Q: What does r2SCAN+rVV10 give for NO/(2×1)-O/Mo(110) with half a monolayer of threefold-site O (not dissociated, surface concentration 0.89E14 cm-2) (remark: a bond of the surface opens)?
A: The shortest bond from adsorbate N to surface Mo is 2.00 Å, the shortest bond from adsorbate O to surface Mo is 2.02 Å and the largest change in nitrogen-oxygen bond length on adsorption is 0.214 Å.

Q: What does rev-vdW-DF2 give for SiMe2(NMe2)2 adsorbed on bare β-Mo2N(001) (not dissociated, surface concentration 0.69E14 cm-2) (remark: the surface is metastable, as it has a lower form)?
A: The shortest bond from adsorbate N to surface Mo is 2.38 Å.